With PBEsol on r²SCAN geometries, we obtain for Sc migration by the vacancy mechanism in RuSi (Pm-3m) (on Ru's site, paired with a vacancy of Ru) (remark: the same calculation in r2SCAN missed its lab check; may not be converged with the cell's size; an upper bound) an activation energy for diffusion with a frozen-in vacancy concentration of 3.36 eV.
Calculations on hexafluoroacetylacetone (enol) adsorbed on fluorinated rutile TiO2(110), with 5.2 terminal F and 5.2 bridging F per nm² (coverage 0.87 per nm², intact) with r²SCAN+rVV10 (remark: the surface is metastable, as it has a lower form) yield an E_def,surf of 0.01 eV, a deformation energy of the adsorbate of 0.01 eV, an E_int between the deformed adsorbate and surface of -0.61 eV and an E_ads,nl (nonlocal dispersion part of the adsorption energy) of -0.46 eV.
With r²SCAN+rVV10, we obtain for a free-standing (101) film of 6 cation layers cut from rutile (P42/mnm) GeO2 (2×1 cell, with 2 × (O replaced by NH) on each face per 46 Å² cell) (remark: not checked against measurements) a deviation of the cation interplanar spacing d_1,2 from its bulk value (planes indexed from the surface, averaged over the two film surfaces) of 4.2 %, a deviation of the cation interplanar spacing d_2,3 from its bulk value (planes indexed from the surface, averaged over the two film surfaces) of 0.4 % and a deviation of the cation interplanar spacing d_3,4 from its bulk value (planes indexed from the surface, averaged over the two film surfaces) of 0.0 %.
With PBEsol, we obtain for antimony diffusion along the Σ11 (113)[1-10] symmetric tilt grain boundary in face-centered cubic iridium (remark: the same calculation in r2SCAN missed its lab check) a total activation energy for diffusion along [1-10] of 2.71 eV, a total activation energy for diffusion along [33-2] of 3.93 eV, an activation energy in the easiest direction minus the bulk value of -1.38 eV and a ΔQ + E_seg for the direction of lowest activation energy, with ΔQ = Qgb − Q_bulk of -2.03 eV.
Calculations on the titanium-strontium pair (TiHf–SrHf) in monoclinic HfO2 (P21/c) (charge -1, spin 1/2, about C1 symmetry, nucleus: Hf with 7 O at 2.02 to 2.30 Å, 2.13 Å from the atom with the most spin) with HSE06 (remark: this charge is never the stable one; the isotropic part lacks core polarization) yield a ¹⁷⁷Hf principal hyperfine coupling constant (smallest in magnitude) of -9.83 MHz, an intermediate-magnitude principal value of the ¹⁷⁷Hf hyperfine tensor of -11.7 MHz and a ¹⁷⁷Hf principal hyperfine coupling constant (largest in magnitude) of -12.4 MHz.
With HSE06, we obtain for a dangling bond on a Si atom back-bonded to three Si atoms, with Cl added, near the interface between HfSiO4 and Si(001) (0.6 Å inside the Si from interface 2, where its bottom (001) surface meets HfSiO4) (remark: one site in one model; shallow levels aren't counted; a lower structure may be missing) a stable charge q for EV ≤ EF ≤ EC of Si of 0.00 e.
Calculations on interstitial Br in Ni (Fm-3m) (ferromagnetic, another low site, Br next to 7 Ni, 1.52 Å from the nearest ideal Ni site) with RPBE (remark: rough, from a coarse k-mesh) yield a relaxation volume of 28.1 Å^3.
With a mean-field microkinetic model on optB88-vdW//rev-vdW-DF2 (worse than guessing on published processes), we obtain for a Ti(CH3)Cl3/purge/AlCl3/purge/H2/purge thermal ALD cycle for TiAl on γ-TiAl(110) (Al-terminated) (doses: 10 Pa for 2 s then 100 Pa for 10 s then 100 Pa for 10 s, with 5 s purges) (remark: this model missed its lab check; growth from the precursor alone may be false; the model has no sink for the precursor's carbon, so any that stays limits growth; saturation is unsure, as dense layers rebuild the surface; no growth of TiAl, with solid TiC favoured; that may be false, as this functional puts deposition too far uphill; not yet steady) a net growth per cycle (GPC) of Al at 100 °C of 0.00 atoms/nm².
Calculations on the second transition state in the aqueous cleavage of the Ge-H bond of GeH2(SiH3)-H (a cluster model of SiGe) by OH⁻ with N(CH3)4⁺ (3 further explicit waters, etchant at 1 mol/L, its parts already together, direct path with no adduct; at this point: H transfer) with B3LYP-D4/C-PCM yield a germanium–hydrogen separation along the bond to the leaving group of 3.443 Å and an imaginary-mode frequency νi (magnitude) of 934 cm-1.
With rev-vdW-DF2, we obtain for the reaction SiH3CH3* → CH3* + SiH3* on Si-terminated PtSi(011) (axes b < a < c) precovered with 3.8 CH2CHCH2 per nm² (1.58 nm² of surface per periodic cell) (remark: not checked against measurements) a reaction energy for separately adsorbed reactants and products of -0.49 eV.
Calculations on the reaction CN* → C* + N* on Al/Co-terminated CoAl(110) precovered with 4.4 N per nm² (0.91 nm² of surface per periodic cell) with r²SCAN+rVV10//rev-vdW-DF2 (remark: not checked against measurements; the program warned about an electronic state; the layer rearranges into a higher form than its reference, and a lower one may exist; the slab's lower magnetic state isn't used) yield a reaction energy for separately adsorbed reactants and products of 1.06 eV.
With r2SCAN, we obtain for tellurium on the oxygen site (TeO) in bixbyite In2O3 (spin magnetic moments of 1 and 0 μB in charge states +3 and +2, respectively, metastable in charge state +3) (remark: it has rearranged away from the named sites; one charge is never the lowest (negative U)) a mass-weighted displacement ΔQ between charge states +3 and +2 of 8.49 amu^½ Å and a max. atomic displacement, +3/+2 of 0.56 Å.
With r2SCAN, we obtain for a regular arsenic-arsenic bond near the interface of Al2O3 with the arsenic-terminated (001) face of GaAs (1.0 Å into the GaAs from interface 1, the upper As-terminated (001) face of GaAs against Al2O3, at a site bonded to 1 As + 2 Ga, Fermi level at the VBM of GaAs) (remark: one site in one model; not checked against measurements) a relative formation energy at q = 0, referenced to the neutral site as built of -0.02 eV and a relative formation energy at q = -1, referenced to the neutral site as built of 1.21 eV.
Calculations on the reaction of 5 Ti(CH3CH(CH3)O)4 with 6 SiH3Cl, both gaseous, to give solid Ti5Si3 plus 20 CH3C(CH3)O, 3 SiH2Cl2 and 16 H2 in the gas phase with r²SCAN+rVV10//rev-vdW-DF2 (remark: this method missed its lab check, putting depositions too far uphill) yield a ΔE_rxn (electronic) of 31.81 eV, a ΔG at 200 °C with each gas at 1 bar of 8.09 eV, a ΔG at 300 °C with each gas at 1 bar of 3.91 eV and a ΔG at 400 °C with each gas at 1 bar of -0.27 eV.
Calculations on GaN in the flat-layer P6_3/mmc-type hexagonal structure (planarity imposed), with Mg on 12.5% and Ge on 12.5% of cation sites (zero external stress, random alloy modelled by one Ga36Mg6Ge6N48 SQS) with PBEsol (remark: not checked against measurements) yield a lattice parameter a of 3.341 Å and a unit-cell dimension along the c axis of 4.615 Å.
With HSE06, we obtain for silicon on the phosphorus site (SiP) in ZB InP (charge 0, spin 1/2, about Cs symmetry, nucleus: P with 4 In at 2.55 to 2.57 Å, 4.16 Å from the atom with the most spin) (remark: sensitive to the k-mesh; the isotropic part lacks core polarization) an A_iso(³¹P) of 9.32 MHz and a b(³¹P) (A∥ = a + 2b) of 10.7 MHz.
With HSE06-D3(BJ)//r²SCAN+rVV10, we obtain for the reaction H* + H* → H2(g) (recombinative desorption) at two bonded surface atoms (Ga-H and N-H) on otherwise clean GaN(10-10) surface with a lone Mg atom in the nearest same-kind top site that isn't bonded to the site (cell cross-section 1.32 nm² parallel to the surface) (remark: r2SCAN+rVV10 missed its lab check on barriers) a ΔE‡ of 2.37 eV and a reverse barrier from the adsorbed products of 0.69 eV.
Calculations on a Ga atom (neighbours O at 1.82, 1.86, 1.86 and 1.87 Å; nearest metal Ga at 3.11 Å; 4.95 Å from the defect) at an O vacancy with one H 2.1 Å away (charge 0; as H on metal; the missing O was bonded to 3 Ga; the metals nearest to the vacant site are Ga at 1.1 Å, Ga at 1.8 Å, Ga at 3.0 Å, Ga at 3.5 Å and Ga at 3.7 Å) in amorphous Ga2O3 with HSE06 on r²SCAN geometries (remark: not checked against measurements; a learned potential made the glass; this method's Ga and In couplings were 30 to 70% too small in two measured radicals; the isotropic part lacks core polarization; this form is never the stable one in HSE06) yield an A_iso(⁶⁹Ga) of 11.5 MHz, a smallest-magnitude principal value of the ⁶⁹Ga hyperfine tensor of 10.9 MHz, a ⁶⁹Ga hyperfine tensor eigenvalue of second-largest magnitude of 11.0 MHz and a ⁶⁹Ga hyperfine tensor eigenvalue of greatest magnitude of 12.6 MHz.
Calculations on the Al(C2H5)Cl2* fragmentation step giving AlCl2* + C2H5* on a RuAl(110) slab with an Al/Ru mixed termination with harmonic transition-state theory on r²SCAN+rVV10//rev-vdW-DF2 (remark: the same calculation in rev-vdW-DF2 missed its lab check on barriers; the slab's lower magnetic state isn't used) yield a log10 k_fwd (s⁻¹) at 200 °C of 8.4, a log10 k_fwd (s⁻¹) at 300 °C of 9.2, a log10 k_fwd (s⁻¹) at 400 °C of 9.7, a 300 °C reverse rate constant per site at unit coverages, log10(k/s⁻¹) of 8.5 and a log10 of the reactive sticking coefficient at 300 °C of 0.0.
Calculations on a single Si adatom on diamond(111), with one H on each top C atom with PBEsol (remark: the same calculation in r2SCAN+rVV10 missed its lab check on barriers) yield an adatom migration barrier for hopping in the most favorable direction of 0.066 eV.
Calculations on the ligand transfer F* + SiCl2(CH3)2 → Cl* + SiFCl(CH3)2, which hands Cl to a top Si atom (originally bonded to 3 N and 1 F) on (0001) face of beta-Si3N4 bearing 6.0 fluorine atoms and 6.0 NH per square nanometer (simulation cell with a 1.50 nm² cross-section parallel to the surface) with ωB97M-V//r²SCAN+rVV10 with a CCSD(T) cluster correction (remark: not checked against measurements) yield an energy of adsorption before the reaction step (negative if bound) of -0.45 eV, an energy of the separated products relative to the separated reactants of 0.17 eV, a reaction energy to the adsorbed products, referenced to the separated reactants, excluding desorption of -0.38 eV and a product desorption energy of 0.55 eV.
With rev-vdW-DF2, we obtain for an ordered monolayer of the carboxylic acid C9H18O2 (R-COOH → RCOO* + ½ H2, R = octyl) on clean Pd(111) (molecular coverage 4.36 nm⁻², 2 per periodic cell) (remark: r2SCAN+rVV10's magnetism here may be an artefact) a number of gauche defects in the tails of 0 per cell, an average number of bonds anchoring the adsorbate to the surface of 2 per molecule and a mean bonding distance between oxygen in the molecule and palladium in the surface of 2.10 Å.
Calculations on Mg on the Si sublattice at the (131) twin in C54 TiSi2 (2.74 solute atoms nm⁻², cell setting with a shortest and c longest) with r²SCAN + Landauer transport (remark: this method missed its lab check on pure metals' clean boundaries; may not be converged) yield a solute-induced increase in specific grain boundary resistance of -0.15 fΩ m², a resistance-area product of 1.79 fΩ m², a mean reflection coefficient for electrons of 52.7 % and a Landauer conductance per unit area of 0.2947 ×10¹⁵ S/m².
With r2SCAN, we obtain for an In atom (with a share of the trapped electrons; neighbours O at 2.08, 2.09, 2.13 and 2.33 Å; nearest metal In at 2.89 Å; 1.95 Å from the defect) at an O vacancy with one H 3.3 Å away (charge -1; as H on metal; the missing O was bonded to 3 In and 1 Zn; the metals nearest to the vacant site are In at 1.8 Å, In at 1.9 Å, In at 2.0 Å, In at 3.4 Å and In at 3.5 Å) in amorphous In-Zn-O with In:Zn = 2:1 (remark: not checked against measurements; a learned potential made the glass; metals trap two of the electrons, and in HSE06 such forms are almost never as stable as charge +1; without the cell's charged background, about 0.2 eV higher per unit of positive charge; with the core hole its sign may differ) an initial-state In 1s core-level binding energy shift relative to the In average in the defect-free film of 0.14 eV and an initial-state contribution to the In 1s binding energy shift, referenced to the same atom with no defect present of 0.43 eV.
Calculations on the boron-boron pair (BBe–BBe) in wurtzite BeO (P63mc) (most stable geometry for each charge state) with DD-r²SCAN (remark: the pair may not be bound; not checked against measurements) yield a relaxation volume for q = +2, EF at the VBM of -3.6 Å^3, a relaxation volume (charge state +2, electron reservoir at the CBM) of 12.7 Å^3, a rate of change of the formation energy with equibiaxial tensile strain in (001), charge +2, Fermi level at the top of the valence band of 196 meV/%, a minimum ∂E_form/∂ε over orientations, uniaxial tension along [100] with lateral relaxation, charge state +2, Fermi level at Ev of 73 meV/% and a formation energy change per unit tensile strain under [100] uniaxial stress, highest value over orientations, q = +2, EF at the valence band maximum of 76 meV/%.
With optB86b-vdW on r²SCAN geometries, we obtain for vacancy-mediated germanium diffusion in Ti3SiC2 (P63/mmc) (Si-site substitutional–vacancy pair, vacancy also on the Si site) (remark: not checked against measurements) a solute–vacancy binding enthalpy at 0 K (positive when the pair is bound) of 0.01 eV.
With HSE06 + transition-state theory with r²SCAN prefactors, we obtain for interstitial hydrogen in amorphous indium aluminum zinc oxide (In:Al:Zn = 3:1:2) (site mean) (remark: a learned potential made the glass; not checked against measurements; in r2SCAN it would probably ionise first at some sites) a common logarithm of the jump frequency in s⁻¹ for the lowest-barrier H migration step among metal cations, charge state -1, at 100 °C of 2.9, a common logarithm of the jump frequency in s⁻¹ for the lowest-barrier H migration step among metal cations, charge state -1, at 250 °C of 5.8 and a common logarithm of the jump frequency in s⁻¹ for the lowest-barrier H migration step among metal cations, charge state -1, at 400 °C of 7.4.
Calculations on an O atom (bonded to 2 In and 2 Zn; 2.83 Å from the defect) at an O vacancy holding one H (charge +1; as H on metal; the missing O was bonded to 4 Zn; nearest metals Zn at 1.9 Å, Zn at 1.9 Å, Zn at 1.9 Å, Zn at 2.2 Å and Ga at 3.4 Å) in In-Ga-Zn oxide (amorphous, 5:1:6 metal atomic ratio) with r2SCAN (remark: such values missed their lab check; a learned potential made the glass; the sign means little, as η is near 1) yield a ¹⁷O quadrupolar coupling constant C_Q of -4.21 MHz and a ηQ of 1.
Calculations on the vacancy-indium pair (VN–InGa) in wurtzite GaN (charge 0, spin 1/2, about Cs symmetry, nucleus: N with 4 Ga at 1.93 to 1.95 Å, 1.95 Å from the atom with the most spin) with HSE06 yield a smallest-magnitude principal value of the ¹⁴N hyperfine tensor of 32.8 MHz, a ¹⁴N HFC principal value Aii (second largest in magnitude) of 32.9 MHz, a ¹⁴N HFC tensor principal value of greatest magnitude of 44.6 MHz and a core-polarization contribution to the ¹⁴N isotropic hyperfine coupling constant of -3.39 MHz.
Calculations on antisite aluminum on the nitrogen sublattice (AlN) in 2H-AlN (net spin moment: 3 μB for charge +1, 2 μB for charge 0) with HSE06 (remark: such values missed their lab check) yield a Franck–Condon relaxation energy in charge state +1 after a vertical transition from charge state 0 of 0.80 eV, a S (q = +1, from the q = 0 geometry) of 17, an effective vibrational quantum ħΩ at charge +1 along the generalized coordinate Q between charge states +1 and 0 of 38 meV, a Franck–Condon relaxation energy in charge state 0 after a vertical transition from charge state +1 of 0.74 eV, a S (q = 0, from the q = +1 geometry) of 16 and an effective vibrational quantum ħΩ at charge 0 along the generalized coordinate Q between charge states +1 and 0 of 38 meV.
With r2SCAN, we obtain for the carbon-aluminum pair (CO–AlSi) in α-quartz SiO2 (P3221) (most stable geometry for each charge state) (remark: depends on the cell's size; not checked against measurements) a relaxation volume for q = +1, EF at the VBM of 4.2 Å^3, a relaxation volume (charge state +1, electron reservoir at the CBM) of 19.1 Å^3, a rate of change of the formation energy with equibiaxial tensile strain in (001), charge +1, Fermi level at the top of the valence band of -76 meV/%, a minimum ∂E_form/∂ε over orientations, uniaxial tension along [100] with lateral relaxation, charge state +1, Fermi level at Ev of -98 meV/% and a formation energy change per unit tensile strain under [100] uniaxial stress, highest value over orientations, q = +1, EF at the valence band maximum of 59 meV/%.
Calculations on an O atom (bonded to 4 Hf at 2.03 to 2.46 Å; 3.2 Å from the defect's centre; 4.5 Å into the amorphous HfO2 from the electrode's outer plane) at Cl on O's site (1.9 Å into the amorphous HfO2 from the electrode's outer plane) in a stack of amorphous HfO2 between Ti3AlC(001) electrodes with r²SCAN ΔSCF (remark: atoms' shifts narrowly missed their lab check; one small model of the interface; the stack's own moments are left out; the oxide's binding energies are probably too high) yield an O 1s CEBE (zero at EF, scale calibrated to one measured line) of 531.25 eV.